Calculated properties

Ta3RhFe2Al3 (space group #189) by DFT (r2SCAN) (remark: doubtful: the average over energy may be far from the value at the Fermi level itself, and can even change the other way) => average DOS within approximately ±0.2 eV of the Fermi level 0.536 states/eV per atom
Zr2CoNi (space group #38), uniaxial [001] strain of -2% by vdW-DF-C09 => average DOS within approximately ±0.2 eV of the Fermi level 0.847 states/eV per atom, Fermi-surface average of vF 3.061 10⁵ m/s
CoAl3 (space group #194), uniaxial [0001] strain of +2.25% by hybrid DFT (HSE06) => average DOS within approximately ±0.2 eV of the Fermi level 0.145 states/eV per atom, strain energy 6.146 meV/atom, σ (uniaxial, tension positive) 6.271 GPa
LaPtPdIn2 (space group #129) by DFT (r2SCAN) (remark: doubtful) => average DOS within approximately ±0.2 eV of the Fermi level 0.652 states/eV per atom
Cu6AlSn (space group #187), constrained to the Cu6InSn lattice by HISS => average DOS within approximately ±0.2 eV of the Fermi level 0.233 states/eV per atom
Co3Ni (space group #166) by DFT-PBEsol => average DOS within approximately ±0.2 eV of the Fermi level 1.068 states/eV per atom, Fermi-surface average of vF 3.105 10⁵ m/s, near-EF spin polarization -71.93 %, largest local magnetic moment (spin contribution) 1.730 μ_B
1T-Nb2CS2 (space group #164), sheared by +2.25% between the [1-100] and [0001] axes by r2SCAN+D3(BJ) => average DOS within approximately ±0.2 eV of the Fermi level 0.288 states/eV per atom, strain energy 0.585 meV/atom, shear stress 0.523 GPa
Fe2CoNi (space group #123), (110)-plane biaxial strain: -1.5% by DFT-PBEsol => average DOS within approximately ±0.2 eV of the Fermi level 1.146 states/eV per atom, Fermi-surface average of vF 2.426 10⁵ m/s, near-EF spin polarization -74.61 %, largest local magnetic moment (spin contribution) 2.634 μ_B, direction-averaged in-plane stress σip (positive for tension) -6.670 GPa
Ca2CoZn2 (space group #71) by DFT (LDA) (remark: doubtful: the average over energy may be far from the value at the Fermi level itself, and can even change the other way) => average DOS within approximately ±0.2 eV of the Fermi level 0.683 states/eV per atom
Fe2Pd2Ni3 (space group #12) by DFT-PBEsol => average DOS within approximately ±0.2 eV of the Fermi level 0.970 states/eV per atom, near-EF spin polarization -70.44 %, largest local magnetic moment (spin contribution) 2.817 μ_B
SnTe2 (space group #186), (0001) biaxial strain, ε∥ = -3%, ε⊥ = 0 by SCAN (remark: doubtful) => average DOS within approximately ±0.2 eV of the Fermi level 0.422 states/eV per atom
PdNiGe2 (space group #11), uniaxial [001] strain of -3.6% by TASK => average DOS within approximately ±0.2 eV of the Fermi level 0.281 states/eV per atom
In2AsSb (space group #129), starting from the Pmmn structure by hybrid DFT (HSE06) (remark: doubtful) => average DOS within approximately ±0.2 eV of the Fermi level 0.276 states/eV per atom
Nb3CrAl2C2 (space group P3m1) by vdW-DF-cx => average DOS within approximately ±0.2 eV of the Fermi level 0.443 states/eV per atom
FeCoNi2B4 (space group #6) by DFT-PBEsol => average DOS within approximately ±0.2 eV of the Fermi level 0.427 states/eV per atom
Rh3NiAl4 (space group #123) by MS2 => average DOS within approximately ±0.2 eV of the Fermi level 0.333 states/eV per atom